Simulation summary

clean TiN(100) surface, MoOCl4 adsorbed on a full inhibitor layer of butylphosphonic acid (bound by BuPO3H2 → PC4H10O3* + ½ H2; 5.6 per nm²), 1.78 nm² supercell / optB88-vdW//r²SCAN+rVV10 (remark: not checked against measurements; the adsorbed precursor is ionized, so this holds only at about one per cell) / molecular adsorption energy, E(surface + molecule) − E(surface) − E(molecule): -1.42 eV
a-Al<sub>2</sub>O<sub>3</sub> with an OH site density of 7.2 sites/nm², WOCl4 adsorbed, 1.11 nm² supercell / optB88-vdW//r²SCAN+rVV10 (remark: not checked against measurements; includes a surface proton's move; one patch of a glass that a learned potential made; the slab has a lower form) / molecular adsorption energy, E(surface + molecule) − E(surface) − E(molecule): -1.69 eV
α-cristobalite SiO2(101) with 4.9 NH2 per nm², RuO4 adsorbed, 1.63 nm² cell / rev-vdW-DF2//r²SCAN+rVV10 (remark: not checked against measurements; the slab has a lower form; the surface is metastable, as it has a lower form) / molecular adsorption energy, E(surface + molecule) − E(surface) − E(molecule): -0.34 eV
pristine Ru(0001), tetrakis(dimethylamido)hafnium adsorbed on a full inhibitor layer of acetylacetone (enol) (bound by Hacac → C5H7O2* + ½ H2; 2.5 per nm²), less one molecule per cell,, 1.57 nm² supercell / rev-vdW-DF2//r²SCAN+rVV10 (remark: not checked against measurements) / molecular adsorption energy, E(surface + molecule) − E(surface) − E(molecule): -0.82 eV
β-Si<sub>3</sub>N<sub>4</sub>(0001) slab carrying 6.0 OH and 6.0 NH surface groups per nm², tricarbonyl(1,3-cyclohexadiene)ruthenium adsorbed, 1.50 nm² supercell / ωB97M-V//r²SCAN+rVV10 (remark: not checked against measurements; the slab has a lower form) / molecular adsorption energy, E(surface + molecule) − E(surface) − E(molecule): -0.71 eV
pristine W(110), (cyclopentadienyl)tris(dimethylamido)hafnium adsorbed on a full inhibitor layer of hexanethiol (bound by HexSH → C6H13S* + ½ H2; 6.1 per nm²), 1.48 nm² supercell / rev-vdW-DF2//r²SCAN+rVV10 (remark: not checked against measurements) / molecular adsorption energy, E(surface + molecule) − E(surface) − E(molecule): -0.34 eV
hydroxylated monoclinic ZrO2(-111), with 4.5 bridging OH per nm², tricarbonyl(trimethylenemethane)ruthenium adsorbed on a full inhibitor layer of 3-hexyne (bound by hexyne + H* → C6H11*; 3.0 per nm²), less one molecule per cell,, 1.33 nm² cell / HSE06-D3(BJ)//r²SCAN+rVV10 (remark: not checked against measurements; includes a rearrangement of the surface; the reference layer relaxed to a lower form) / molecular adsorption energy, E(surface + molecule) − E(surface) − E(molecule): -0.57 eV
pristine Cu(111), RuO4 adsorbed on a full inhibitor layer of methanethiol (bound by MeSH → CH3S* + ½ H2; 6.1 per nm²), less one molecule per cell,, 1.48 nm² supercell / r²SCAN+rVV10 (remark: not checked against measurements; the inhibitors move aside, over an unknown barrier) / molecular adsorption energy, E(surface + molecule) − E(surface) − E(molecule): -3.01 eV